Calcium diffusion via vacancies in MoSi2 [I4/mmm, No. 139] (Si-site substitutional–vacancy pair, vacancy also on the Si site) was studied in RPBE on r²SCAN geometries (remark: not checked against measurements; may not be converged with the cell's size), where its Eb(solute–vacancy), with Eb > 0 for attraction equals 0.90 eV. Within RPBE//rev-vdW-DF2, the reaction of adsorbed Al(CH3)2 with adsorbed ZrCl4 to adsorbed Al(CH3)2Cl and adsorbed ZrCl3 on Al-terminated D0₂₃-ZrAl3(110) is found to have an Ea relative to separately adsorbed reactants of 0.94 eV. the reaction SiI2CH3* → CH3* + SiI2* on Si-terminated Mo5Si3(110) was studied in rev-vdW-DF2 (remark: this method missed its lab check), where its Ea from the adsorbed reactant equals 1.23 eV. Within ωB97M-V/SMD//B3LYP-D4, W–O bond cleavage in WO2(OH)-OWO2OH (a cluster model of WO3) by H3PO4 in aqueous solution (+1 explicit H₂O, etchant 1 mol/L, metal coordinates the incoming group first) (remark: this method missed its lab check; the change with temperature is unreliable; the metal has fewer neighbors than in many solids, so may react far more easily than its film; the metal may hold too few waters; ωB97M-V's barriers on metals are below measured ones; forms with a further bridge, which can be much lower, were left out) is found to have a Gibbs energy of activation at 80 °C taken as the largest increase from the reactants or any preceding minimum of 34.3 kJ/mol, a log10 of the per-bond transition state theory rate in s⁻¹ at 80 °C in 1 M etchant of 7.8, a Gibbs energy of activation at 160 °C taken as the largest increase from the reactants or any preceding minimum of 34.2 kJ/mol and a log10 of the per-bond transition state theory rate in s⁻¹ at 160 °C in 1 M etchant of 8.8. Within r²SCAN+rVV10, the band of the bend of OH bonded to Si (2 modes per cell) at the reacting site before the step O-HfI3* + NH3 → O-HfI2(NH2)* + HI (earlier: HfI4 binds at O-H and loses I as HI) on OH-terminated α-cristobalite SiO2(101) with 4.9 single Si-OH groups per nm² (1.6 nm² surface cell) is found to have an assigned motion's contribution to the vibrational band of 72 %. one Ar atom on free-standing graphene with a four-atom hole (one C and its three neighbours) was studied in transition-state theory on r²SCAN+rVV10 (remark: not checked against measurements; assumes that the spin changes freely; rough, by a factor of ten or more; no tunnelling), where its log₁₀ of the per-pore translocation rate in s⁻¹ from gas at 25 °C and 1 bar equals -76.0, its log10 of the permeation rate prefactor (s⁻¹ per pore, from the gas phase at 1 bar, 25 °C) equals 5.1, its log₁₀ of the per-pore translocation rate in s⁻¹ from gas at 400 °C and 1 bar equals -30.5 and its log10 of the permeation rate prefactor (s⁻¹ per pore, from the gas phase at 1 bar, 400 °C) equals 5.4. Within PBEsol, a defect pair of an interstitial lithium atom and a substitutional gallium impurity (Li_i–Ga_Ge) in diamond-cubic Ge [Fd-3m, No. 227] (at the measured lattice, charge 0, C3v symmetry, local vibrational mode: the highest of 2, mainly a stretch of Ga-Li) is found to have a harmonic mode frequency ω (64-site supercell, Brillouin zone sampled at one point) of 376 cm-1. A C atom (bonded to 3 H and C; one of 4 alike) of intact adsorbed Zr(NEtMe)4 on Mo(110) (clean surface) (at a coverage of 0.65/nm²) was studied in r²SCAN ΔSCF on r²SCAN+rVV10 geometries (remark: its lab check passed, but had no case like this; a charge-transfer final state, so the main line may lie higher), where its C 1s core-level binding energy relative to EF (calibrated against one experimental peak) equals 285.44 eV. A Si atom (in C3H9Si; bonded to 3 C, and to O of the surface) of reacted SiMe3Cl (split into C3H10OSi (with OH from the slab, with no bond to the surface) and Cl (on Ga)) on GaN(10-10), with one OH on each top Ga and one H on each top N (coverage 1.01 per nm²) was studied in PBEsol ΔSCF on r²SCAN+rVV10 geometries (remark: not checked against measurements; other products may be lower), where its Si 2p3/2 binding energy shift relative to Si bonded to 3 C and one Cl in gas-phase SiMe3Cl equals -1.66 eV. Within r²SCAN on HSE06 geometries, a defect pair of a lithium dopant on a gallium site and a hafnium dopant on a gallium site (Li_Ga–Hf_Ga) in β-Ga2O3 [C2/m, No. 12] (charge 0, spin 1/2, on the Ga site with 6 O at a mean 2.00 Å and the Ga site with 6 O at a mean 2.00 Å, about C1 symmetry, nucleus: Ga with 6 O at 1.93 to 2.06 Å, 2.06 Å from the atom with the most spin) (remark: the isotropic part lacks core polarization; in a test radical the isotropic part was over 25% off the all-electron value) is found to have a ⁶⁹Ga isotropic hyperfine coupling of -45.5 MHz and a ⁶⁹Ga anisotropic hyperfine parameter b (A∥ = a + 2b) of -0.71 MHz. A Zn atom (bonded to 4 O; 3.65 Å from the defect) at an O vacancy holding one H (charge +1; as H on metal; the missing O was bonded to 1 In and 2 Zn; nearest metals Zn at 1.8 Å, In at 2.1 Å, Zn at 2.4 Å, Zn at 3.4 Å and Zn at 3.5 Å) in amorphous InZnO_x (In/Zn = 1/1) was studied in r2SCAN (remark: not checked against measurements; a learned potential made the glass; the structure isn't a minimum in HSE06; without the cell's charged background, about 0.2 eV higher per unit of positive charge; with the core hole its sign may differ), where its initial-state Zn 1s core-level shift (CLS) from the mean Zn binding energy in the defect-free film equals 0.12 eV and its defect-induced initial-state shift in the Zn 1s binding energy of the same atom equals 0.00 eV. Within r2SCAN, Pd solute atom in the Σ7 (321)/[-111] symmetric tilt GB in face-centred cubic Cu (replacing Cu at the most open boundary site, coverage of one solute atom per 0.96 nm²) (remark: this method missed its lab check) is found to have an E_seg relative to a substitutional site in bulk Cu (negative if bound) of -0.31 eV. An interstitial hydrogen atom (H_i) in sphalerite (SZn) (charge +1, C3v symmetry, local vibrational mode: the highest of 4 found about its light atoms, mainly a stretch of S-H) was studied in r2SCAN, where its anharmonic fundamental frequency in the independent-mode approximation equals 2529 cm-1, its first overtone ν02 (anharmonic) equals 4949 cm-1, its anharmonic fundamental ν01 after H → D isotopic substitution equals 1837 cm-1, its anharmonicity-corrected H/D isotopic wavenumber ratio equals 1.376 and its relative anharmonic shift from the harmonic wavenumber equals -4.4 %. A Zn atom (bonded to 4 O; 3.97 Å from the defect) at an O vacancy holding one H (charge -1; as H on metal; the missing O was bonded to 1 Ga and 3 Zn; nearest metals Zn at 1.5 Å, Ga at 1.7 Å, Zn at 2.0 Å, Zn at 2.3 Å and Ga at 3.4 Å) in amorphous In-Ga-Zn-O (In:Ga:Zn = 1:3:6) was studied in r2SCAN (remark: such values missed their lab check; a learned potential made the glass; metals trap two of the electrons, and in HSE06 such forms are almost never as stable as charge +1), where its C_Q (e²qQ/h) of ⁶⁷Zn equals 23.5 MHz and its η (EFG) equals 0.77. A Zn atom (neighbours O at 1.94, 1.99, 2.01, 2.04 and 2.41 Å; nearest metal Ga at 2.77 Å; 3.93 Å from the defect) at interstitial H (charge +1; as a hydroxyl; nearest metals Ga at 2.5 Å, Ga at 2.6 Å, Ga at 2.6 Å, Ga at 2.7 Å and Ga at 3.3 Å) in amorphous GaZnO_x (Ga/Zn = 5/1) was studied in r²SCAN ΔSCF (remark: not checked against measurements; a learned potential made the glass; includes a lasting rearrangement of the glass; without the cell's charged background, about 0.2 eV higher per unit of positive charge), where its core-electron binding energy shift ΔCEBE of Zn 2p from the Zn mean in the defect-free film equals -0.46 eV. A palladium dopant on a scandium site (Pd_Sc) in C-type O3Sc2 (at the 8a Wyckoff position with 6 O nearest neighbours, average distance 2.12 Å) was studied in r²SCAN with HSE06 band edges (remark: less sure for a partly filled d or f shell; the host's gap may be too narrow), where its transition level ε(+/0) measured from the VBM equals 2.51 eV, its transition level ε(+/0) measured down from the CBM equals 3.18 eV, its transition level ε(0/-) measured from the VBM equals 2.83 eV and its transition level ε(0/-) measured down from the CBM equals 2.87 eV. A C atom (bonded to 3 H and S) of intact adsorbed MeSH on Rh(111) (clean surface) (at a coverage of 1.01/nm²) was studied in RPBE ΔSCF on r²SCAN+rVV10 geometries (remark: its lab check passed, but had no case like this; at best metastable, as a reacted form is lower), where its C 1s core-level binding energy relative to EF (calibrated against one experimental peak) equals 284.95 eV. Within TASK on r²SCAN+rVV10 geometries, ferroelectric orthorhombic (Pca2_1) Hf0.5Zr0.5O2(001) sandwiched between RuAl(110) electrodes under short-circuit conditions (8 cation planes thick, ordered alloy, CsCl-type RuAl strained to fit the film, abrupt single-domain model, polarization counted from cubic fluorite, with 1/2 O removed for each outermost cation at its top interface, at the top electrode) (remark: the same calculation in r2SCAN+rVV10 missed its lab check; includes any change in the interface's bonding) is found to have a change in electron barrier height on polarisation reversal (pointing away from the electrode minus towards it) of -0.22 eV. Within r2SCAN, an O atom (bonded to 4 In; 2.68 Å from the defect) at an O vacancy (charge +2; the missing O was bonded to 4 In; nearest metals In at 2.3 Å, In at 2.5 Å, In at 2.5 Å, In at 2.7 Å and In at 3.7 Å) in am-In2O3 (remark: not checked against measurements; a learned potential made the glass; without the cell's charged background, about 0.2 eV higher per unit of positive charge; with the core hole its sign may differ) is found to have an initial-state O 1s core-level shift (CLS) from the mean O binding energy in the defect-free film of 0.76 eV and a defect-induced initial-state shift in the O 1s binding energy of the same atom of 0.32 eV. An O atom (neighbours Ga at 1.81 Å (which has 4 O), Ga at 1.81 Å (4 O), Zn at 2.07 Å (4 O); 3.29 Å from the defect) at an O vacancy (charge +2; the missing O was bonded to 2 Ga and 1 Zn; nearest metals Ga at 1.6 Å, Ga at 2.0 Å, Zn at 2.0 Å, Zn at 3.0 Å and Zn at 3.4 Å) in amorphous GaZnO_x (Ga/Zn = 1/1) was studied in r²SCAN with half a core hole (remark: such values missed their lab check; a learned potential made the glass; includes a lasting rearrangement of the glass), where its O K-edge onset energy relative to that of the same atom in the defect-free cell equals -0.04 eV and its shift in the center of gravity of the O K-edge absorption relative to the same atom without the defect equals 0.36 eV. An O atom (bonded to 1 In and 2 Ga; 2.71 Å from the defect) at interstitial H (charge -1; as a hydroxyl; nearest metals Ga at 2.3 Å, In at 2.7 Å, In at 2.8 Å, In at 3.1 Å and Ga at 3.2 Å) in amorphous In-Ga-Zn oxide (In:Ga:Zn = 2:3:1) was studied in r2SCAN (remark: such values missed their lab check; a learned potential made the glass; it may ionize in a larger cell; metals trap two of the electrons, and in HSE06 such forms are almost never as stable as charge +1), where its ¹⁷O quadrupolar coupling constant C_Q equals 6.02 MHz and its η (EFG) equals 0.34. SiCl4 on Ru/Si-terminated RuSi(110) (CsCl type) with 12.3 O/nm² precoverage (supercell area of 0.97 nm²) was studied in rev-vdW-DF2 (remark: the surface itself rearranges; the layer rearranges into a lower form than its reference; an adsorbed state may be short-lived; the layer has a lower arrangement that the search missed; the search may have missed a lower arrangement of the layer; may include a further rebuilding of the surface), where its longest Cl–Si bond in the adsorbed species equals 2.04 Å. Within DLPNO-CCSD(T)/CBS//B3LYP-D4 plus ωB97M-V/SMD solvation with no outer waters, the 2H⁺/2e⁻ reduction of [PtCl(OH)4(H2O)]⁻ to [PtCl(OH)2(H2O)]⁻ and 2 H2O in water (remark: the same calculation in ωB97M-V/SMD missed its lab check; the method's mean absolute error on like measurements is 0.29 V) is found to have a standard-state reduction potential referenced to SHE of 1.04 V. Within optB88-vdW//rev-vdW-DF2, N2H4* + F* → NH2NH* + HF* over Ru(0001) at an F precoverage of 11.8 per nm² (supercell area of 1.02 nm²) (remark: the same calculation in rev-vdW-DF2 missed its lab check on clean surfaces' barriers; it binds differently on the clean surface) is found to have an ETS(covered) − ETS(clean), both relative to the gas phase of 0.27 eV.